First-principles data

monoclinic CsGaSe2 (C2/c) by PBEsol → static dielectric constant 9.3
tetragonal Pb3GeTe8 (P422) by PBEsol → volume 30.8 Å³/atom
orthorhombic RbNa2AgSO (Pmn2_1) by HSE06 → theoretical band gap 2.75 eV
tetragonal MgRuAs (P4/nmm) by rMS-RPBEl → formation energy -0.44 eV/atom
tetragonal SrZrCo2 (P4/mmm) by HSE12s (remark: doubtful) → lowest optical phonon at the zone centre (negative if imaginary) 80.86 cm⁻¹
YScV2O8 (I-4), -0.75% biaxial strain in the (001) plane by MS-PBEl → volume 11.4 Å³/atom
cubic HfFeIrAl (F-43m), on the lattice of HfFeIrIn by PBEsol (remark: doubtful) → lowest optical phonon at the zone centre (negative if imaginary) 153.0 cm⁻¹
Nb3Au (Pm-3n) by WC → density of states within about 0.4 eV of the Fermi level 1.179 states/eV per atom